We ran GGA-PBEsol on La3Ga2 (I4/mmm, #139) (under biaxial strain of +3% in the (001) plane, other dimensions fixed) (remark: without LO-TO splitting) and found that its highest zone-center phonon frequency is 118 cm⁻¹.
We ran MS-B86bl on ScCdNi4 (F-43m) (+2% uniaxial strain along [001]) and found that its volume is 13 Å³ per atom.
When Ag2InGaTe4 (I-42m) is calculated with PET-OMat-S (machine-learned potential), the volume is 33 Å³ per atom.
When TiMoAlN (P-6m2, #187) is calculated with MS-B86bl, the volume is 13 Å³ per atom.
When SrRh2GeP (I4mm, #107) is calculated with GGA-PBEsol, the volume is 18 Å³ per atom.
When ordered In0.75Al0.25P0.75Sb0.25 (Pmm2, #25) is calculated with PET-OMat-S (machine-learned potential), the volume is 27 Å³ per atom.
When Ti2TaNi (P4/mmm, #123) (with the lattice vectors of Ti2MoNi) is calculated with PET-OMat-S (machine-learned potential) (remark: without LO-TO splitting), the highest zone-center phonon frequency is 285 cm⁻¹.
We ran r²SCAN on Pb3Ga2O6 (I4/mmm) and found that its mean electron effective mass is 0.42 electron masses.